Sc6WO12 in No. 148, -2.4% biaxial strain in the (0001) plane by HSE06 hybrid DFT -> theoretical minimum direct band gap 4.914 eV, ⟨σ∥⟩ (tension positive) -8.731 GPa
Cu3SbS4 in No. 215, -1% biaxial strain in the (110) plane by r2SCAN meta-GGA -> density of states within about 0.2 eV of the Fermi energy 0.125 states/eV per atom, energy relative to the unstrained structure -1.899 meV atom⁻¹, ⟨σ∥⟩ (tension positive) -0.266 GPa
C2H4Sb4 in Cc, at 1.5 GPa by rVV10 -> average volume per atom 17 Å³ per atom
C5H5ClIN in No. 11 by rVV10 -> theoretical bandgap energy 2.0 eV
AuAg4 in No. 71 by EAM (force field) -> average volume per atom 17 Å³ per atom
Ca2MnS3 in No. 164 by r2SCAN meta-GGA (remark: not the ground state; without LO-TO splitting) -> maximum zone-center phonon frequency (no LO-TO splitting) 328 1/cm
MnCo4Ga3 in Pmmm by r2SCAN meta-GGA (remark: doubtful) -> density of states within about 0.2 eV of the Fermi energy 0.364 states/eV per atom, spin polarization around the Fermi energy 46.98 %, largest atomic spin magnetic moment 3.331 μB
cubic FeF3 in No. 221, spins up-up-down-down by HSE06 hybrid DFT -> net magnetization 0.0 Bohr magnetons per atom